Computed values

When an O atom (neighbours Zn at 1.92 Å (which has 4 O), Zn at 1.98 Å (4 O), Zn at 2.01 Å (4 O), In at 2.25 Å (5 O)) in amorphous In-Zn-O with In:Zn = 1:5 (defect-free, melt-quenched sample 1) is calculated with HSE06 ΔSCF on r²SCAN geometries (remark: not checked against measurements; a learned potential made the glass), the ΔBE(O 1s) relative to the O mean in the defect-free film is 0.03 eV.

We ran PBEsol ΔSCF on r²SCAN+rVV10 geometries on an O atom (bonded to H and C, and to Al of the surface) of intact adsorbed EtOH on bare (111)-oriented aluminum surface (adsorption density 0.91 nm⁻²) (remark: not checked against measurements) and found that its core-level O 1s binding-energy shift (relative to O bonded to H and C in gaseous EtOH, after adding the adsorbate-free surface's work function) is -0.63 eV.

When an O atom (neighbours Ga at 1.84 Å (which has 4 O), Zn at 1.85 Å (3 O), Zn at 1.90 Å (3 O); 2.82 Å from the defect) at an O vacancy (charge 0; the missing O was bonded to 1 In and 3 Zn; nearest metals Zn at 1.8 Å, In at 1.9 Å, Zn at 2.3 Å and Zn at 2.7 Å) in InGaZnO₄ (amorphous, low density, 5.24 g/cm³) is calculated with LAK ΔSCF on r²SCAN geometries (remark: not checked against measurements; a learned potential made the glass), the ΔBE(O 1s) relative to the O mean in the defect-free film is 0.36 eV.

When the point defect Irᵢ in m-HfO₂ (charge +1, atom: O with 1 Ir at 2.06 Å and 3 Hf at 2.11 to 2.24 Å, 2.1 Å from the defect) is calculated with r²SCAN ΔSCF (remark: such values missed their lab check), the O 1s core-level shift relative to the same site in the perfect crystal is 0.94 eV, the O 1s core-level binding energy shift relative to the average over O sites in the perfect crystal is 0.70 eV, the initial-state component of the oxygen 1s XPS chemical shift, referenced to the same crystallographic site in the defect-free host is 1.14 eV and the ΔE_B(O 1s) due to final-state effects (vs. the same site in the pristine host) is -0.20 eV.